Nb2Co [I4/mcm], (101) surface, 5.7 Å film / PBEsol / average DOS within approximately ±0.2 eV of the Fermi level: 1.240 states/eV per atom
BaPdAlSi2 [I-4m2], (100) surface, 4.3 Å film / PBEsol / average DOS within approximately ±0.2 eV of the Fermi level: 0.314 states/eV per atom
Ca2MgAg3 [P-3m1], (10-10) surface, 4.3 Å film / vdW-DF2 / average DOS within approximately ±0.2 eV of the Fermi level: 0.423 states/eV per atom
hexagonal CrIr$_3$ (0001) [P6$_3$/mmc], 8.5 Å film / LDA (remark: doubtful) / average DOS within approximately ±0.2 eV of the Fermi level: 1.043 states/eV per atom